First-principles data

## a shorted capacitor of tetragonal (P4mm) PbZr0.5Ti0.5O3 (001) between Ir-ended IrAl(001) electrodes, 16 cation planes thick, ending in (Zr,Ti)O2 below and PbO above, ordered alloy, CsCl-type IrAl strained to fit the film, abrupt single-domain model, polarized away from the top interface
LDA on r2SCAN+rVV10 geometries results
remark: the same calculation in HSE06 missed its lab check; the electrode is strained by up to 5.7%; carriers spilled into the film in r2SCAN+rVV10, so barriers and fields reflect a pinned band edge, not the interface
E_C − E_F at the interface that the polarisation points away from: 1.10 eV
Schottky barrier for electrons Φ_Bn (P toward the contact): -0.26 eV
p-type SBH (polarization away from the interface): 1.25 eV
hole Schottky barrier height with polarization pointing toward the interface: 2.62 eV

## clean Ir(111), Cl atom (bonded to Nb, and to Ir of the surface; one of 4 alike) of intact adsorbed NbCl5, adsorbed at a surface density of 0.98 × 10¹⁴ per cm²
r2SCAN on r2SCAN+rVV10 geometries results
Bader atomic charge q(Cl) in the electronic ground state: -0.45 e
Cl Bader charge (core-hole state, incl. hole charge): 0.01 e
change in adsorbate Bader electron population from the ground state to the core-hole state (overestimates electron transfer): 0.68
initial-state Cl 2p3/2 CLS range over like atoms (max − min): 0.29 eV

## WSe2, selenium recoil atom, 2H, bonded to 3 W, 150 atoms at 0 K, r2SCAN+rVV10 lattice, kick [0.8 -1 0.2 -0.14], 60° off bond, 1.5 Å impact parameter with the Se atom 3.0 Å ahead, one run after a 15.7 eV kick
PBEsol on r2SCAN geometries results
remark: not checked against measurements
stored energy of the relaxed damage: 6.18 eV

## Rh (space group No. 225), Cd in solid solution
RPBE on r2SCAN geometries results
remark: the same calculation in r2SCAN missed its lab check on differences between solutes
equilibrium activation energy for diffusion by the vacancy mechanism, relative to its most stable site: 3.19 eV

## oxidation of SiF3-H at its Si-H bond by H2O2 with F⁻ ions in aqueous solution, 3 extra waters included explicitly, relative to the preassociated etchant at 1 M, multistep oxidation path
ωB97M-V/SMD//B3LYP-D4 results
remark: this method missed its lab check
electronic energy of the fourth transition state relative to the separated reactants (Si-F forms and H transfer): -34.7 kJ/mol
IM4 adduct electronic energy relative to the sum of the isolated reactant energies: -55.3 kJ mol⁻¹
electronic energy of the fifth transition state relative to the separated reactants (H-O forms, Si-H breaks and O-O breaks): -16.1 kJ/mol
product complex (PC) electronic energy relative to infinitely separated reactants: -544.7 kJ mol⁻¹

## Ni2Si (space group No. 62), Cl randomly substituted for Si, 6.2 defects per 100 lattice sites, i.e. 19% of the Si sublattice
r2SCAN on PBEsol geometries results
remark: many defects may have changed form on relaxing
rough proportion of the projected density of states (PDOS) at the Fermi energy due to silicon: 5 %
rough proportion of the projected density of states (PDOS) at the Fermi energy due to nickel: 92 %
rough proportion of the projected density of states (PDOS) at the Fermi energy due to chlorine: 3 %

## amorphous In-Ga-Zn oxide (In:Ga:Zn = 4:1:1), O atom (bonded to 4 In; 3.18 Å from the defect) at an O vacancy holding two H (charge +2; as one H on metal and a hydroxyl; the missing O was bonded to 3 In; nearest metals In at 2.1 Å, In at 2.1 Å, In at 2.2 Å, In at 3.0 Å and In at 3.5 Å)
DFT-r2SCAN results
remark: such values missed their lab check; a learned potential made the glass; the structure isn't a minimum in HSE06
¹⁷O quadrupolar coupling constant C_Q: 1.61 MHz
EFG asymmetry parameter η: 0.62

## scandium-doped ZrO2 in the polar Pca2_1 phase, Sc on 12.5% of cation sites with compensating V_O on 3.12% of O sites, (001) film, +2% biaxial strain, one Zr28Sc4O62 SQS, lowest-barrier unconstrained switching path found, 32 f.u.
r2SCAN+rVV10 results
remark: not checked against measurements; the polar phase is strongly distorted; its saddle is one of uniform reversal
ferroelectric switching energy barrier: 13.5 meV per formula unit

## an O vacancy near the interface of HfO2/SiO2 on Si(110), 0.8 Å into the amorphous SiO2 from interface 1, the upper (110) face of Si against SiO2, at a site bonded to 2 Si
TASK results
remark: one site in one model; one charge is only metastable; the same calculation in HSE06 missed its lab check
energy of the +2/+1 charge transition level above the valence-band maximum of silicon: -0.34 eV
energy of the +1/0 charge transition level above the valence-band maximum of silicon: -0.44 eV

## HfSiO4 (space group No. 141), complex formed by a silicon-on-hafnium antisite and a silicon-on-hafnium antisite, charge -1, spin 1/2, about C1 symmetry, nucleus: O with 2 Si at 1.68 to 1.79 Å and 1 Hf at 2.27 Å, 1.79 Å from the atom with the most spin
DFT-HSE06 results
remark: this charge is never the stable one
¹⁷O A-tensor eigenvalue of smallest magnitude: -24.8 MHz
intermediate-magnitude principal value of the ¹⁷O hyperfine tensor: -25.0 MHz
¹⁷O HFC principal value A_ii (greatest in magnitude): -50.8 MHz
core-polarisation term of the isotropic ¹⁷O HFCC: 6.36 MHz

## amorphous Ga-Zn oxide (Ga:Zn = 1:2), O atom (bonded to 3 Ga; 3.10 Å from the defect) at interstitial H (charge +1; as a hydroxyl; nearest metals Zn at 2.3 Å, Zn at 2.5 Å, Ga at 2.6 Å, Zn at 2.8 Å and Ga at 2.9 Å)
DFT-r2SCAN results
remark: such values missed their lab check; a learned potential made the glass; includes a lasting rearrangement of the glass
¹⁷O quadrupolar coupling constant C_Q: -3.75 MHz
EFG asymmetry parameter η: 0.77

## zinc-blende AlSb, chlorine dopant on an antimony site, 1×10²⁰ cm⁻³ neutral defects, chlorine relaxed off-site into a vacancy–interstitial-like configuration
PBEsol (partly with r2SCAN force constants) + T-matrix and Boltzmann transport results
remark: the same calculation in r2SCAN missed its lab check; rough, as a distortion around the defect is nearly unstable
k_L (T = 300 K, boundary scattering length 20 nm): 3.04 W/mK
k_L (T = 300 K, boundary scattering length 100 nm): 5.06 W/mK
k_L (T = 300 K, boundary scattering length 1000 nm): 7.98 W/mK

## metal-ferroelectric-metal stack of (001)-oriented Pca2_1 ZrO2 and Ni-terminated NiSi2(001) at zero bias, 8-cation-plane slab, NiSi2 in the fluorite structure epitaxially strained to the slab, atomically abrupt contacts, no domain walls, zero of polarization at cubic fluorite
LDA on r2SCAN+rVV10 geometries results
remark: not checked against measurements; the electrode is strained by up to 5.8%
out-of-plane electric field E_z inside the film (negative if antiparallel to P): 3.3 MV/cm

## amorphous HfO2 bearing 6.7 OH groups per square nanometer, N atom (in C9H17N2Zr; bonded to 2 C and Zr, and to Hf of the surface) of the adsorbed product of the step O-H* + ZrCp(NMe2)3 → O-Zr(C5H5)(NMe2)2* + HNMe2, adsorbed at a surface density of 0.84 × 10¹⁴ per cm²
PBEsol ΔSCF on r2SCAN+rVV10 geometries results
remark: its lab check passed, but had no case like this; one small patch, and a learned potential made the glass; the product may have lower forms
N 1s binding energy (referenced to the vacuum level of the adsorbate-free surface, calibrated to one measured line): 402.43 eV

## ZrN (100) surface, bare before adsorption, with 9.5 × 10¹⁴ I atoms/cm² adsorbed, cell area 0.84 nm²
r2SCAN+rVV10 results
q_I from Bader charge analysis, averaged over added I with 2 Zr in the first coordination shell: -0.45 e
mean I-Zr bond distance for added I coordinated to 2 Zr: 2.911 Å

## 4H-SiC (space group No. 186), complex formed by a magnesium dopant on a silicon site and a beryllium dopant on a silicon site, h-site Si next to h-site Si, N↑ − N↓ equivalent to 1 μB with defect charge -1 and 0 μB with defect charge -2, not the ground-state form but a metastable one at charge -2
DD-r2SCAN results
remark: the spin is unsure; such values missed their lab check
Franck–Condon relaxation energy in charge state -1 after a vertical transition from charge state -2: 0.36 eV
Huang–Rhys factor S for relaxation in charge state -1 from the geometry of charge state -2: 5.1
effective phonon energy ħΩ in charge state -1, along the -1/-2 configuration coordinate: 61 meV
Franck–Condon relaxation energy in charge state -2 after a vertical transition from charge state -1: 0.43 eV
Huang–Rhys factor S for relaxation in charge state -2 from the geometry of charge state -1: 5.7
effective phonon energy ħΩ in charge state -2, along the -1/-2 configuration coordinate: 68 meV

## CO adsorbed on zb-ZnS(110) with one H2S per top-layer Zn, 1/3 dissociated into SH and H, undissociated, 0.82 molecules/nm²
RPBE-D3//r2SCAN+rVV10 results
remark: not checked against measurements; the surface is metastable, as it has a lower form
adsorbate binding energy E_b (more negative = stronger binding): -0.19 eV

## non-crystalline In-Zn oxide of metal composition In:Zn = 1:5, Zn atom (bonded to 5 O; 3.80 Å from the defect) at interstitial H (charge -1; as H on metal; nearest metals Zn at 1.6 Å, Zn at 1.7 Å, Zn at 2.9 Å, Zn at 3.2 Å and Zn at 3.2 Å)
DFT-r2SCAN results
remark: not checked against measurements; a learned potential made the glass; usually not the lowest form at this charge; includes a lasting rearrangement of the glass; without the cell's charged background, about 0.2 eV higher per unit of positive charge; with the core hole its sign may differ
initial-state ΔBE(Zn 1s) vs. the Zn mean in the defect-free film: 0.04 eV
initial-state Zn 1s core-level shift (CLS) from the same atom's binding energy in the pristine structure: 0.02 eV

## gaseous Fe(CO)4(N2), name: tetracarbonyl(dinitrogen)iron
binary-encounter-Bethe (BEB) theory on G0W0 levels//ωB97X-D3(BJ) results
remark: not checked against measurements
total electron impact ionisation cross-section at 8 eV: 0.000692 Å²
total electron impact ionisation cross-section at 10 eV: 0.402 Å²
total electron impact ionisation cross-section at 12 eV: 0.939 Å²
total electron impact ionisation cross-section at 15 eV: 1.68 Å²
total electron impact ionisation cross-section at 20 eV: 4.52 Å²
total electron impact ionisation cross-section at 30 eV: 10.2 Å²

## non-crystalline Ga-Zn oxide of metal composition Ga:Zn = 5:1, O atom (bonded to 2 Ga and 2 Zn; 2.82 Å from the defect) at interstitial H (charge -1; as a hydroxyl; nearest metals Ga at 2.4 Å, Zn at 2.5 Å, Zn at 2.5 Å, Ga at 2.6 Å and Ga at 2.7 Å)
LAK on r2SCAN geometries results
remark: such values missed their lab check; a learned potential made the glass; metals trap two of the electrons; includes a lasting rearrangement of the glass; the sign means little, as η is near 1
¹⁷O quadrupolar coupling constant C_Q: 2.86 MHz

## Ge-O bond breaking by F⁻(aq) in GeO2 modeled as a Ge(OH)3-OGe(OH)3 cluster, explicit solvation by 4 further H2O, 1 mol dm⁻³ etchant, associative mechanism as an alternative to the lowest route found
ωB97M-V/C-PCM//B3LYP-D4 results
remark: this method missed its lab check
Δ‡G at 25 °C (greatest increase from the reactants or any preceding local minimum): 69.0 kJ mol⁻¹

## Si dangling bond back-bonded to three C atoms near the interface of SiO2 on the polar (0001) and (000-1) faces of 4H-SiC, 0.8 Å into the 4H-SiC from interface 1, the Si face, (0001), of 4H-SiC against SiO2, total charge +1, reaction: Si-H → H in one of that atom's back bonds
HISS results
remark: one path at one site in one model; the same calculation in HSE06 missed its lab check
energy of the transition state relative to the neutral passivated site alone and a hole at the valence edge of 4H-SiC: 1.70 eV
energy of the final state relative to the neutral passivated site alone and a hole at the valence edge of 4H-SiC: 1.57 eV

## beta-Ga2O3, lithium dopant on a gallium site, charge 0, at a 4-fold site of Ga, Cs symmetry, atom: the defect's Li, with 4 O as neighbours
DFT-r2SCAN results
ω_E (stiffest axis, all other atoms clamped): 538 cm^-1
single-atom vibrational frequency along the axis of intermediate stiffness with all other atoms frozen: 473 cm^-1
Einstein-oscillator wavenumber ν̃_E for one atom vibrating along its axis of smallest force constant in an otherwise rigid lattice: 435 cm^-1

## Pd2Si (space group No. 189), platinum diffusing interstitially
DFT-r2SCAN results
Bader atomic charge of platinum in the transition-state configuration: -0.86 e
magnetic moment of Pt at the transition state: 0 Bohr magnetons
saddle-point relaxation volume: 28.3 Å³
minimum Pt-Si distance at the transition state: 2.36 Å
minimum Pt-Pd distance at the transition state: 2.67 Å

## clean CuO(111), reaction Cu(acnac)* + Hacnac(g) → Cu(acnac)2* + H* (on O) (acnac = 4-iminopent-2-en-2-olate) at a top Cu atom (originally bonded to 3 O), cell area 1.39 nm²
r2SCAN+rVV10 results
remark: not checked against measurements; a state may be metastable; another spin state is close in energy; includes a change of distant moments; its electronic state is in doubt; r2SCAN+rVV10 distorts this crystal's cell
ΔE_rxn for the ligand-uptake step: -1.27 eV

## non-crystalline In-Zn oxide of metal composition In:Zn = 1:1, In atom (bonded to 5 O; 3.28 Å from the defect) at an O vacancy (charge +2; the missing O was bonded to 2 In and 2 Zn; nearest metals Zn at 2.1 Å, Zn at 2.2 Å, In at 2.3 Å, In at 2.8 Å and In at 3.3 Å)
DFT-r2SCAN results
remark: not checked against measurements; a learned potential made the glass; without the cell's charged background, about 0.2 eV higher per unit of positive charge; with the core hole its sign may differ
initial-state ΔBE(In 1s) vs. the In mean in the defect-free film: 0.36 eV
initial-state In 1s core-level shift (CLS) from the same atom's binding energy in the pristine structure: 0.15 eV

## monoclinic ZrO2 (space group P21/c), Ga on Zr's site next to Hf on Zr's site, charge 0, spin 1/2, about C1 symmetry, nucleus: O with 1 Ga at 2.17 Å and 2 Zr at 2.28 to 2.29 Å, with the most spin
r2SCAN on HSE06 geometries results
remark: a lower, rearranged state exists; in a test radical the isotropic part was over 25% off the all-electron value
¹⁷O hyperfine coupling (A_xx + A_yy + A_zz)/3: -95.3 MHz
¹⁷O anisotropic HFCC A_aniso (A∥ = A_iso + 2A_aniso): -119 MHz

## Sn-N bond-breaking reaction in wet etching of an oxidized tin nitride surface (modeled as the cluster Sn(OH)3-NHSn(OH)3) by aqueous HCl, extra explicit H2O: 3, etchant: 1 mol/L, preassociated, pathway: metal binds incoming ligand first
ωB97M-V/SMD//B3LYP-D4 results
remark: this method missed its lab check; the change with temperature is unreliable; the metal has fewer neighbors than in many solids, so may react far more easily than its film; the metal may hold too few waters; ωB97M-V's barriers on metals are below measured ones; forms with a further bridge, which can be much lower, were left out
Δ‡G at 80 °C (greatest increase from the reactants or any preceding local minimum): 72.4 kJ mol⁻¹
base-10 logarithm of the per-bond Eyring rate in s⁻¹ at 80 °C and a pre-associated etchant concentration of 1 mol L⁻¹: 2.2

## amorphous In-Ga-Zn oxide (In:Ga:Zn = 2:1:1), O atom (bonded to 2 In and 1 Ga; 3.51 Å from the defect) at an O vacancy holding two H (charge 0; as two H on metals; the missing O was bonded to 3 In; nearest metals In at 1.9 Å, In at 2.1 Å, In at 2.3 Å, In at 3.1 Å and Ga at 3.4 Å)
HSE06 on r2SCAN geometries results
remark: such values missed their lab check; a learned potential made the glass
¹⁷O quadrupolar coupling constant C_Q: 5.89 MHz

## (0001) surface of β-Si3N4 bearing 6.0 NH2 and 6.0 NH per square nanometer, band of the rock of NH2 bonded to Si (mixed with the antisymmetric Si-N stretch of NH bonded to two Si; the 3rd highest in wavenumber of 3 such; one mode per cell) at the reacting site before the step N-H* + N-Hf(NH2)3* → (N)2Hf(NH2)2* + NH3 (earlier: HfCl4 binds at N-H and loses Cl as HCl, then NH3 replaces the grafted group's Cl with NH2, releasing HCl (three times)), simulation cell of 1.5 nm²
DFT-PBEsol results
remark: not checked against measurements; less sure, as it couples to atoms that were held; rough, from few k-points
infrared intensity per cell, sum of the two in-plane polarizations: 82 km/mol

## rock-salt AlN co-doped with 8.33 at.% Sr and 8.33 at.% Hf (cation basis), no applied stress, one SQS realization with cell contents Al40Sr4Hf4N48
DFT (LDA) results
remark: not checked against measurements
a lattice parameter: 4.197 Å

## gas-phase reaction ReCp(CO)2(PF3) → ReCp(CO)2 + PF3
a collision-limit estimate on ωB97M-V//PBE0-D3(BJ) results
remark: not checked against measurements
upper bound on log10(k∞/s⁻¹) at 400 °C: -2.5